DFT results

| compound | symmetry | system | functional | remark | result |
|---|---|---|---|---|---|
| BiSAt | P21/m | +4.5% uniaxial strain along [100] | HSE06+D3(BJ) | without LO-TO splitting | top zone-centre optical mode 260 cm^-1 |
| MgPb<sub>2</sub>I<sub>6</sub> | C2/m | uniaxially strained by +3% along [010] | HSE12s | - | calculated VBM–CBM gap 3.1 eV |
| BaCu<sub>2</sub>Se<sub>2</sub> | P-3m1 | - | GGA-PBEsol | - | ΔH<sub>f</sub> -0.8 eV/atom |
| ordered Sn<sub>0.4</sub>Ge<sub>0.3</sub>Si<sub>0.3</sub> | R3m | - | HSE | - | atomic volume 27 A^3/atom |
| MgLa<sub>2</sub>Y | P4mm | - | GGA-PBEsol | - | ρ<sub>0λ</sub> averaged over transport directions 14.27 10⁻¹⁶ Ω m²; ρ<sub>0λ</sub> within the basal plane 12.76 10⁻¹⁶ Ω m²; ρλ figure of merit for c-axis transport 18.71 10⁻¹⁶ Ω m²; ν<sub>VRH</sub> 0.240; longitudinal sound velocity v<sub>l</sub> (polycrystalline) 3.419 km/s; polycrystalline shear wave velocity 2.000 km/s |
| Cs4TlCl5 | I4 | - | SevenNet-l3i5+D3(BJ) (machine-learned potential) | without LO-TO splitting | top zone-centre optical mode 130 cm^-1 |
| GaCl<sub>2</sub>I | P-1 | external pressure of 0.5 GPa | MACE-MPA-0+D3(BJ) (machine-learned potential) | - | softest optical mode frequency at q = 0 (negative if unstable) 36.98 cm^-1 |
| Zn2Y6Ga3Si | I4mm | on the lattice of Mg2Y6Ga3Si | GGA-PBEsol | - | softest optical mode frequency at q = 0 (negative if unstable) 69.90 cm^-1 |
| In<sub>2</sub>Ga<sub>3</sub>P<sub>2</sub>Bi<sub>3</sub> | R3m | - | GGA-PBEsol | - | K<sub>0</sub> 48 GPa |
| chalcopyrite ZnSiN<sub>2</sub> | - | external pressure of 1.5 GPa | r²SCAN | - | change in cell volume -0.659 % |
| BiScO<sub>3</sub> | R3c | - | MS1 | - | calculated VBM–CBM gap 3.3 eV |
| ZnSnAsSb | R3m | - | r2SCAN+D3(BJ) | - | atomic volume 28 A^3/atom |
| ordered Mg<sub>0.75</sub>Hg<sub>0.25</sub>S | P-43m | +2% (110) biaxial strain | vdW-DF-cx | - | strain energy E<sub>s</sub> 5.213 meV/atom; average in-plane normal stress (+ tensile, − compressive) 1.756 GPa |
| Ba<sub>4</sub>SnSiO<sub>8</sub> | Pm | - | GGA-PBEsol | doubtful: the cell and its end members may not have kept one structure | E<sub>mix</sub> (ref. Ba<sub>2</sub>SiO<sub>4</sub> and Ba<sub>2</sub>SnO<sub>4</sub>, both P21/m) 24.65 meV/atom |
| BeCdZn<sub>2</sub>Se<sub>4</sub> | R3m | in the BeCdZn<sub>2</sub>S<sub>4</sub> lattice | r²SCAN | - | direction-averaged optical dielectric constant 6.306; zero-frequency electronic refractive index (directional average) 2.511; birefringence n<sub>∥</sub> − n<sub>⊥</sub> relative to the optic axis 0.060 |
| L12-ordered Ni<sub>3</sub>Co | - | +2.4% (001) biaxial strain | r²SCAN | doubtful: the cells may be in different spin or electronic states, so their differences needn't come from the stated change | atomic volume 11 A^3/atom |